Computed values

Formula, Space group, Functional, Remark, Result, measured
MgMnO5P, Cc, r2SCAN+U, -, average manganese spin moment with its induced spin polarisation included 4 μ_B, -
Al3Au2Sr, C2/m, r²SCAN, -, Au–Al nearest-neighbor distance 2.50 Å; Sr–Au nearest-neighbor distance 3.27 Å, -
Hf3TiSi4, Pm, r²SCAN, "metallic, and in good metals electrons carry most of the heat", ratio of bulk modulus to shear modulus 1.54; longitudinal sound velocity 5.78 km s⁻¹; transverse sound velocity 3.41 km s⁻¹; Debye velocity 3.78 km s⁻¹; Debye temperature 443 K; minimum lattice thermal conductivity κ_min 1.1 W/(m·K), -
Fe2Ge, I4/mmm, r²SCAN, -, ρ × λ (worst axis) 8.52 ×10⁻¹⁶ Ω m²; degree of spin polarization of the current 41 %, -
A-site-ordered perovskite Mn4Cu3YO12, Im-3, r2SCAN+U, -, μ_Cu -0.64 μ_B; μ_Mn 2.88 μ_B; μ_O -0.10 μ_B, -
Ag2Mo2O11Se2, C2/c, r²SCAN, -, Se–O nearest-neighbor distance 1.69 Å; Mo–O nearest-neighbor distance 1.71 Å; Ag–O nearest-neighbor distance 2.38 Å, -
Ir4ScCa2Ge3, P-4m2, r²SCAN, -, ħω_p 3.24 eV; rms band velocity at the Fermi level 4.36 ×10⁵ m/s; bulk resistivity × electron mean free path 20.9 ×10⁻¹⁶ Ω m²; lowest Drude plasma frequency 2.69 eV; highest plasma frequency ωp in any direction 3.49 eV; ρλ along the most favorable axis 17.7 ×10⁻¹⁶ Ω m², -
Cs3AgHg2Cl8, P-3m1, r2SCAN+rVV10, -, energy separation between the two highest valence bands 0.00 eV, -
Ag4HgGe2S7, Cc, r²SCAN, -, modulus of rigidity (G) 14.4 GPa; Young's modulus of elasticity 39.4 GPa; negative ratio of transverse to axial strain 0.37; density 5.24 g/cc; K 50.2 GPa; universal anisotropy index A^U 0.23, "density 5.321 g/cm³ (monoclinic, calculated from X-ray cell)"
Hf2NiS4, Cm, r2SCAN + SOC, -, hole-band spin splitting 0.00 meV; valence-band spin-splitting coefficient α 0.05 eV Å; spin-splitting energy ΔE (CB) 12 meV; spin-splitting coefficient α for conduction electrons 0.09 eV Å, -
Sn5Ga2La5, C2/m, r²SCAN, -, unscreened intraband plasma energy 2.22 eV; lowest principal unscreened plasma frequency 2.02 eV; energy of the lowest-lying plasmon 12.96 eV; opaque-surface solar absorptance α_sol 47 %; visible light transmittance of a 10 nm film 26 %; hyperbolic bandwidth 0.00 eV, -
KMnF6, P-1, r2SCAN+U, -, heat of formation -2.39 eV per atom, -
MoLiCl6, P1, r2SCAN+U+rVV10, -, ⟨q_Bader⟩(Li) 0.91 e; ⟨q_Bader⟩(Mo) 2.16 e; ⟨q_Bader⟩(Cl) -0.51 e, -
La2Pd12Si7, P-3, r²SCAN, -, hyperbolic bandwidth 0.00 eV; mean interband ε″ (800–2500 nm) 45, -
Co3ScGe2, C2/m, r²SCAN, -, per-atom electron population of the occupied Sc(3d) states 1.9; mean energy of the filled scandium 3d states measured from the Fermi level -2.22 eV; per-atom electron population of the occupied Co(3d) states 7.9; mean energy of the filled cobalt 3d states measured from the Fermi level -2.27 eV; per-atom electron population of the occupied Ge(4s) states 1.4; mean energy of the filled germanium 4s states measured from the Fermi level -9.50 eV, -
C14H15NO2S, P-1, r2SCAN+rVV10, -, heat of formation -0.15 eV per atom, -
C13H10Br2N2O, P21212, r2SCAN+rVV10, -, heat of formation -0.09 eV per atom, -
U2NaK3Se6, C2/m, HSE, -, theoretical Eg^dir 2.16 eV, -
AuBa2N2, C2/c, r²SCAN, -, net spin moment with SOC 0.28 μB per formula unit, -
PuTlCl6, R-3, r2SCAN+rVV10, -, effective mass of holes in the a–b plane 4.7 mₑ; effective hole mass along the crystallographic c axis 6.4 mₑ, -
Mn5Sc2B4, Fmmm, r²SCAN, -, electric field gradient Vzz at Sc -1.79 ×10²¹ V/m²; (Vxx − Vyy)/Vzz at the Sc site 0.46; unsigned quadrupole coupling constant (QCC) of Sc 9.51 MHz; maximum scandium nuclear quadrupole resonance (NQR) frequency 1.99 MHz; electric field gradient Vzz at B 1.15 ×10²¹ V/m²; (Vxx − Vyy)/Vzz at the B site 0.87, -
Hg2NaCsF8, P-1, r²SCAN, -, average atomic basin volume of cesium from Bader analysis 35.9 Å^3; average atomic basin volume of sodium from Bader analysis 8.4 Å^3; average atomic basin volume of mercury from Bader analysis 17.4 Å^3; average atomic basin volume of fluorine from Bader analysis 15.7 Å^3, -
RuNiCaB2, I-4m2, r²SCAN, -, elastic stiffness C11 265 GPa; elastic stiffness C12 100 GPa; elastic stiffness C13 27.6 GPa; elastic stiffness C33 129 GPa; elastic stiffness C44 45.4 GPa; elastic stiffness C66 135 GPa, -
Ag2MgSc, P4/mmm, r²SCAN, -, unscreened intraband plasma energy 5.65 eV; lowest principal unscreened plasma frequency 5.54 eV; energy of the lowest-lying plasmon 10.19 eV; localized surface plasmon resonance quality factor −ε1/ε2 at 633 nm 0.06; opaque-surface solar absorptance α_sol 36 %; visible light transmittance of a 10 nm film 31 %, -